Formula & Symmetry & System & Theory & Result \\
\hline
ZnO & P63mc & (21-30) surface, ending in ZnO (out of Zn3O3) over Zn2O2 (out of Zn3O3) and Zn2O2 & DFT-r2SCAN & energy of occupied surface states above the valence band maximum 0.64 eV; average surface stress (fxx + fyy)/2 (positive in tension) -0.6 N/m \\
arsenopyrite-type FeSbS (010) surface & - & SbS termination above Fe & DFT-r2SCAN & energy of occupied surface states above the valence band maximum 0.29 eV; energy of the lowest unoccupied surface state below the CBM 0.35 eV; average surface stress (fxx + fyy)/2 (positive in tension) 0.6 N/m \\
wurtzite MgTe (101̄0) surface & - & MgTe termination above MgTe & r²SCAN+rVV10 & energy of occupied surface states above the valence band maximum 0.14 eV; average surface stress (fxx + fyy)/2 (positive in tension) 0.1 N/m \\
tavorite-type V(PO₄)F (110) surface & - & half a plane of V termination above O & r²SCAN+U & energy of occupied surface states above the valence band maximum 0.73 eV; average surface stress (fxx + fyy)/2 (positive in tension) -1.4 N/m \\
C₉H₆CoN₆O₂ (401̄) surface & C2/m & N (out of C₂H₄N) termination above 3 N (out of C₂N₃), 2 C (out of C₂N₃), H₂N, N, 2 O, C, C₂H₄ (out of C₂H₄N) and 2 C & r²SCAN+rVV10 & energy of occupied surface states above the valence band maximum 0.16 eV; average surface stress (fxx + fyy)/2 (positive in tension) 0.0 N/m \\
Co₃V₂O₈ (110) surface & Cmc2₁ & O termination above half a plane of O and CoVO & r²SCAN+U & energy of occupied surface states above the valence band maximum 0.24 eV; average surface stress (fxx + fyy)/2 (positive in tension) 0.6 N/m \\
BaYCuTe₃ (011) surface & Cmcm & Cu termination above Te & r²SCAN+rVV10 & energy of occupied surface states above the valence band maximum 0.23 eV; average surface stress (fxx + fyy)/2 (positive in tension) 0.8 N/m \\
Ca2GeO4 & Pnma & (100) surface, ending in Ca over 2 O & DFT-r2SCAN & energy of occupied surface states above the valence band maximum 0.14 eV; energy of the lowest unoccupied surface state below the CBM 0.36 eV; average surface stress (fxx + fyy)/2 (positive in tension) -1.0 N/m \\
α-GeS (001) surface & - & S termination above Ge & r²SCAN+rVV10 & energy of occupied surface states above the valence band maximum 0.15 eV; average surface stress (fxx + fyy)/2 (positive in tension) 0.7 N/m \\
ZnFe₂(SeO₃)₄ (010) surface & Pc & 2 O termination above Se & r²SCAN+U & energy of occupied surface states above the valence band maximum 0.69 eV; average surface stress (fxx + fyy)/2 (positive in tension) 0.1 N/m \\
C12H12Br2N2Zn & P-1 & (10-1) surface, ending in Br (out of H2Br2) over H (out of CH), H, ZnBr (out of ZnCBr), C (out of C2H), half a plane of C2H2, N, CH (out of C2H), N, C (out of ZnCBr), C (out of CH), CH3, CH, C, C2H, CH2, C, H2Br (out of H2Br2) and C & r²SCAN+rVV10 & energy of occupied surface states above the valence band maximum 1.47 eV; average surface stress (fxx + fyy)/2 (positive in tension) 0.1 N/m \\
Mg₂NiO₃ (010) surface & Immm & Mg₂NiO₃ termination above Mg₂NiO₃ & r²SCAN+U & energy of occupied surface states above the valence band maximum 0.21 eV; energy of the lowest unoccupied surface state below the CBM 0.75 eV; average surface stress (fxx + fyy)/2 (positive in tension) 3.5 N/m \\
Zn₄P₆N₁₂Te (110) surface & I4̄3m & half a plane of P termination above 2 N & DFT-r2SCAN & energy of occupied surface states above the valence band maximum 0.83 eV; energy of the lowest unoccupied surface state below the CBM 3.46 eV; average surface stress (fxx + fyy)/2 (positive in tension) 2.6 N/m \\
RbInS₂ (111) surface & C2/c & In termination above 2 Rb & r²SCAN+rVV10 & energy of occupied surface states above the valence band maximum 0.95 eV; energy of the lowest unoccupied surface state below the CBM 0.58 eV; average surface stress (fxx + fyy)/2 (positive in tension) -0.1 N/m \\
Y3GaO6 & Cmc21 & (010) surface, ending in 2 O over O and 3 Y & DFT-r2SCAN & energy of occupied surface states above the valence band maximum 0.97 eV; energy of the lowest unoccupied surface state below the CBM 0.19 eV; average surface stress (fxx + fyy)/2 (positive in tension) -1.8 N/m \\
BaCuTe₂O₇ (010) surface & Ama2 & Ba termination above 2 O & DFT-r2SCAN & energy of occupied surface states above the valence band maximum 0.15 eV; average surface stress (fxx + fyy)/2 (positive in tension) -0.9 N/m \\